{"compound": "CH3CH(CH2)CH3 adlayer on the Al/Sc-terminated Al3Sc(111) surface", "system": "1.16 nm² cell", "method": "rev-vdW-DF2", "remark": "the surface itself rearranges; at best metastable in rev-vdW-DF2; a forced packing, past saturation; may be far too high, as forms that rebuild the surface were set aside", "electron work function at a surface coverage of 6.9 nm⁻² [eV]": 3.49, "Δq_Bader per adsorbate (mean, negative for electron gain) at 6.9 nm⁻² [e]": -0.76}
{"compound": "pseudomorphic Au/Pd(110)", "system": "3 monolayers", "method": "r2SCAN+rVV10", "remark": "the program warned about an electronic state; the slab's magnetism may be an artefact", "work function [eV]": 5.13, "shortest bond from the contact layer to a substrate Pd atom [Å]": 2.79, "q_Bader per atom (first layer) [e]": -0.05, "magnitude of the Hirshfeld spin population N↑ − N↓ per atom in the top layer [μ_B]": 0.00, "top-layer d-band centroid relative to the Fermi energy [eV]": -3.45}
{"compound": "an adlayer of dmbd on Ru/Si-terminated CsCl-type RuSi(110)", "system": "0.97 nm² cell, dmbd: 2,3-dimethylbutadiene", "method": "rev-vdW-DF2", "electron work function at a surface coverage of 1.0 nm⁻² [eV]": 4.18, "Δq_Bader per adsorbate (mean, negative for electron gain) at 1.0 nm⁻² [e]": -0.22, "electron work function at a surface coverage of 2.1 nm⁻² [eV]": 3.99, "Δq_Bader per adsorbate (mean, negative for electron gain) at 2.1 nm⁻² [e]": -0.54, "electron work function at a surface coverage of 3.1 nm⁻² [eV]": 3.93, "Δq_Bader per adsorbate (mean, negative for electron gain) at 3.1 nm⁻² [e]": -0.50}
{"compound": "adlayer of NH2 on Si-terminated TiSi2(111) in the C54 phase", "system": "1.36 nm² cell", "method": "rev-vdW-DF2", "remark": "the surface itself rearranges; may be far too high, as forms that rebuild the surface were set aside", "electron work function at a surface coverage of 11.7 nm⁻² [eV]": 2.34, "Δq_Bader per adsorbate (mean, negative for electron gain) at 11.7 nm⁻² [e]": -0.77, "electron work function at a surface coverage of 13.2 nm⁻² [eV]": 2.62, "Δq_Bader per adsorbate (mean, negative for electron gain) at 13.2 nm⁻² [e]": -0.77, "electron work function at a surface coverage of 15.4 nm⁻² [eV]": 2.16, "Δq_Bader per adsorbate (mean, negative for electron gain) at 15.4 nm⁻² [e]": -0.80}